r²SCAN gives a dilute solid solution of germanium in Co5Si2B in I4/mcm, #140 a solution energy of Ge of 0.06 eV, an E_sol(Ge) at the solubility limit of 0.27 eV and a change in crystal volume on incorporating a single germanium impurity of 2.9 Å^3.